Calculated properties

HSE06 predicts that a Mn substitutional on Ga neighboring a S substitutional on N in wurtzite gallium nitride [P6_3mc] (in its lowest form at each charge) (remark: the pair may not be bound; a doubtful electronic state; it may have changed its form; not checked against measurements) has a transition level above the valence band top at a hydrostatic volume change of +1.5% (+2/+1) of 0.334 eV.